| Formula | System | Theory | Remark | Result |
|---|---|---|---|---|
| amorphous Al2O3 with 7.2 OH per nm² | octylphosphonic acid adsorbed, 2.22 nm² cell | transition-state theory on ωB97M-V//r2SCAN+rVV10 | not checked against measurements; includes a surface proton's move; one patch of a glass that a learned potential made; the slab has a lower form | Arrhenius activation energy of molecular desorption (250 °C) 2.82 eV; log10 of the rate constant of molecular desorption in s⁻¹ (150 °C) -10.9; log10 of the rate constant of molecular desorption in s⁻¹ (250 °C) -4.5; log10 of the rate constant of molecular desorption in s⁻¹ (350 °C) -0.1; log10 of the rate constant of molecular desorption in s⁻¹ (450 °C) 3.0 |
| amorphous InGaZnO4 | O atom (of a hydroxyl; neighbours Ga at 1.87 Å (which has 4 O), Zn at 2.09 Å (4 O), Zn at 2.09 Å (4 O); H at 1.000 Å; 1.0 Å from the defect) at interstitial H (charge +1; as a hydroxyl; nearest metals Ga at 2.5 Å, Zn at 2.5 Å, Zn at 2.5 Å, Zn at 2.6 Å and Ga at 3.0 Å) | r2SCAN with half a core hole | such values missed their lab check; a learned potential made the glass | shift of the onset of the O K-edge absorption (relative to the same atom without the defect) 2.49 eV; shift of the centroid of the O K-edge absorption (relative to the same atom without the defect) 1.49 eV |
| Y single atom + V_S(top) in free-standing 1T-SnS$_{2}$ monolayer | - | r2SCAN+rVV10 | this method missed its lab check | binding energy (at its deepest site, against the free atom, positive if bound) 8.10 eV; energy relative to the free atom (at the transition state for passing through) -5.37 eV; energy relative to bulk Y (at its deepest site) -3.76 eV; energy relative to bulk Y (at the transition state for passing through) -1.03 eV; energy relative to an adatom on the pristine sheet (at its deepest site) -2.19 eV; energy relative to an adatom on the pristine sheet (at the transition state for passing through) 0.53 eV |
| CuCl(110) slab | reaction Cu* + Cl* + CH3COOH(g) → Cu(CH3COO)* + HCl(g) at a top Cu atom (originally bonded to 3 Cl), 1.60 nm² cell | RPBE//r2SCAN+rVV10 | not checked against measurements; the whole slab distorted, so it may not be the real surface | reaction energy of the ligand's uptake 0.91 eV |
| gas-phase dissociative electron attachment e⁻ + AsH2(OSiMe3) → AsH(OSiMe3)⁻ + H | - | r2SCAN-D4//ωB97X-D3(BJ) | not checked against measurements | thermochemical threshold energy at 0 K 1.77 eV |
| the gas-phase dissociative electron attachment e⁻ + W(O)H2 → WH2 + O⁻ | - | r2SCAN-D4//ωB97X-D3(BJ) | not checked against measurements | thermochemical threshold energy at 0 K 6.17 eV |
| Al:HfO$_{2}$ (polar Pca2_1, 12.5% cation substitution, dopants clustered on adjacent sites, compensating vacancies on 3.12% of O sites) | stress-free, Hf28Al4O62 cell, single domain, axis 1 the long one and 3 along the polarization as counted from fluorite | DFT (r2SCAN) | not checked against measurements | elastic constant C44 91 GPa; elastic constant C55 62 GPa; elastic constant C66 114 GPa |
| single Na atom on free-standing monolayer 1H-MoSe$_{2}$ with a V_MoSe3 vacancy complex (one Mo and three neighbouring Se, cut from the upper face) | - | rev-vdW-DF2 on r2SCAN+rVV10 geometries | not checked against measurements | barrier to pass through the sheet from where it lands (from above) 1.29 eV; barrier to pass through the sheet from where it lands (from below) 1.25 eV |
| methylated amorphous SiO$_{2}$ with 2.8 Si-CH$_{3}$/nm² and 1.4 OH/nm² (model of SiOCH) | reaction [C8H18O3P]* + Ru(tmm)(CO)3 → [C8H18O3P]Ru(tmm)(CO)2* + CO (Ru(tmm)(CO)3 = tricarbonyl(trimethylenemethane)ruthenium) at a full inhibitor layer of octylphosphonic acid (bound by OctPO3H2 + OH* → PC8H18O3* + H2O; 0.7 per nm²), 1.45 nm² cell, gas at 10 Pa | transition-state theory on HSE06-D3(BJ)//r2SCAN+rVV10 | not checked against measurements; an unconfirmed saddle; one patch of a glass that a learned potential made; the separated products may be too high; the slab may have a lower form; with estimated vibrations | log10 of the net rate per site in s⁻¹, ignoring competing reactions (150 °C) -17.0; log10 of the net rate per site in s⁻¹, ignoring competing reactions (250 °C) -13.9; log10 of the net rate per site in s⁻¹, ignoring competing reactions (350 °C) -11.7 |
| cubic In$_{2}$O$_{3}$ | Mg–vacancy complex (Mg$_{\mathrm{In}}$–V$_{\mathrm{O}}$), in its lowest form at each charge | hybrid DFT (HSE06) | its two charges lie on unlike sites or axes; not checked against measurements | transition level above valence band (+2/+1) 0.18 eV; pressure coefficient of the transition level's height above the valence band (+2/+1) -5 meV/GPa; pressure coefficient of the transition level's depth below the conduction band (+2/+1) 42 meV/GPa |
| the gas-phase ligand exchange InF3 + AlH3 → InHF2 + AlH2F | - | ωB97X-D3(BJ) | - | reaction entropy at 298 K and 1 bar 16.6 J/(mol K); zero-point contribution to the reaction enthalpy 3.1 kJ/mol |
| AlN (aluminum nitride) | Ge incorporated on the N sublattice, charge +2, spin 3/2, about C3v symmetry, nucleus: Ge with 4 Al at 2.40 to 2.44 Å, part of the defect and with the most spin | hybrid DFT (HSE06) | the isotropic part lacks core polarization | principal ⁷³Ge hyperfine value (smallest in size) 4.81 MHz; principal ⁷³Ge hyperfine value (middle in size) 4.81 MHz; principal ⁷³Ge hyperfine value (largest in size) 5.78 MHz |
| amorphous Si$_{36}$N$_{22}$C$_{28}$H$_{54}$ (SiCN:H, [H] = 39 at.%) | reaction Si-H + H2S → Si-SH + H2 of one molecule with one Si-H bond, at one 1.49 Å bond picked as typical, with the attacked Si bonded to H at 1.49, N at 1.74, N at 1.75 and C at 1.88 Å, and the leaving H to 1 Si | r2SCAN+rVV10 | this method missed its lab check on reaction energies; the glass is a bond-switching model | free energy of reaction (each gas at 1 bar, with the by-product removed to the gas, 25 °C) -0.32 eV; free energy of reaction (each gas at 1 bar, with the by-product removed to the gas, 400 °C) -0.20 eV; free energy of reaction (each gas at 1 bar, with the by-product removed to the gas, 900 °C) -0.09 eV |
| one Cu atom on free-standing monolayer 1H-MoS2 with one S vacancy in the upper face, at 4% biaxial tension | - | HSE06+rVV10 on r2SCAN+rVV10 geometries | the same calculation in r2SCAN+rVV10 missed its lab check | binding energy (at its deepest site, against the free atom, positive if bound) 3.46 eV; energy relative to an adatom on the pristine sheet (at its deepest site) -1.47 eV |
| rs-MgO (16-f.u. supercell, 5 Mg replaced with Be) | one quasi-random cell, stress-free, space group P1 | r2SCAN+rVV10 | not checked against measurements | share of O in the valence band edge 0.96; share of O in the conduction band edge 0.52; share of Mg in the conduction band edge 0.33; share of Be in the conduction band edge 0.16 |
| pair of neutral Ar and Br atoms in vacuum | lowest electronic state found, classical scattering by the repulsive part of the potential, by centre-of-mass energy | scalar-relativistic Hartree-Fock | not checked against measurements | momentum-transfer cross section (at 100 eV) 4.16 Å²; momentum-transfer cross section (at 300 eV) 2.42 Å²; momentum-transfer cross section (at 1000 eV) 1.15 Å²; momentum-transfer cross section (at 3000 eV) 0.552 Å² |